Crystal	Space group	Case	Method	Remark	Result
Ti<sub>3</sub>Ir<sub>2</sub>Ge<sub>3</sub>	P-62m	(10-10) face, 6.1 Å slab	r2SCAN meta-GGA	-	DOS within ~0.2 eV of E<sub>F</sub> 0.749 states/eV per atom
Hf<sub>4</sub>Ru<sub>3</sub>Ir	I4/mmm	(100) face, 9.1 Å slab	DFT (PBEsol)	-	DOS within ~0.2 eV of E<sub>F</sub> 0.539 states/eV per atom
MgZr<sub>2</sub>Ir<sub>3</sub>	P4/mmm	(110) face, 9.3 Å slab	DFT-LDA	-	DOS within ~0.2 eV of E<sub>F</sub> 0.328 states/eV per atom
CuAl2-type FeGe<sub>2</sub>	-	(100) face, 5.8 Å slab	DFT (PBEsol)	doubtful	DOS within ~0.2 eV of E<sub>F</sub> 0.641 states/eV per atom; degree of spin polarisation around E<sub>F</sub> -14.79 %